IrSn (space group P-3m1) by GGA-PBEsol → N(E) within ~0.4 eV of EF 0.441 states/eV per atom
HfTiCu (space group P4/mmm), Zr substituting for Hf, 1 in 8 by r²SCAN → N(E) within ~0.4 eV of EF 0.656 states/eV per atom
TiTaNb2Co8 (space group P-4m2), neutral Nb-on-Co antisite defect (site 2 of 2), 24-atom cell by r²SCAN (remark: doubtful) → N(E) within ~0.4 eV of EF 1.098 states/eV per atom, DOS spin polarization near EF -4.45 %, net spin magnetisation per cell 20.89 Bohr magnetons, maximum local spin moment 1.597 Bohr magnetons
Ca3Mg2Au3 (space group P-31m) by r²SCAN+D3(BJ) → N(E) within ~0.4 eV of EF 0.511 states/eV per atom
TaMo3S4Te4 (space group Pm), neutral Mo-on-Te antisite defect (site 2 of 4), 24-atom cell by vdW-DF2 → N(E) within ~0.4 eV of EF 0.192 states/eV per atom
Cu2Al3 (space group P-3m1), substitutional Ag impurity at the Al site (11-fold site), 1 in 18 by HSE → N(E) within ~0.4 eV of EF 0.217 states/eV per atom
IrAg2Zn5 (space group C2/m), neutral Zn-on-Ag antisite defect, 32-atom cell by r²SCAN → N(E) within ~0.4 eV of EF 0.269 states/eV per atom
HfZr3NbN5 (space group Cm), substitutional C impurity at the N site (site 5 of 5), 1 in 15 by OFR2 → N(E) within ~0.4 eV of EF 0.335 states/eV per atom
Y2Pt4CuGe3 (space group P-4m2), neutral Pt vacancy (site 2 of 3), 30-atom cell by r²SCAN → N(E) within ~0.4 eV of EF 0.491 states/eV per atom
Mg3RuZn8 (space group P3m1), substitutional Sn impurity at the Mg site (next to 1 Mg, 3 Ru and 12 Zn), 1 in 9 by AM05 → N(E) within ~0.4 eV of EF 0.263 states/eV per atom
BaSr3Zn2 (space group C2/m), neutral missing Sr atom (site 3 of 3), 36-atom cell by HSE12s → N(E) within ~0.4 eV of EF 1.006 states/eV per atom
Co5Al6 (space group C2/m), substitutional Pt impurity at the Co site (14-fold site), 1 in 15 by optB86b-vdW → N(E) within ~0.4 eV of EF 0.448 states/eV per atom
NiAl3 (space group Pnma), Mn substituting for Ni, 1 in 8 by r²SCAN → N(E) within ~0.4 eV of EF 0.327 states/eV per atom
SrPd2Zn (space group C2/m), neutral Zn-on-Pd antisite defect, 36-atom cell by rev-vdW-DF2 → N(E) within ~0.4 eV of EF 0.351 states/eV per atom
Rh4Sn5 (space group Fmmm), neutral Sn-on-Rh antisite defect (site 3 of 3), 36-atom cell by r²SCAN → N(E) within ~0.4 eV of EF 0.355 states/eV per atom
La6GeP2Te3 (space group P-1), neutral Te-on-P antisite defect, 36-atom cell by r²SCAN (remark: doubtful: the average over energy may be far from the value at the Fermi level itself, and can even change the other way) → N(E) within ~0.4 eV of EF 0.383 states/eV per atom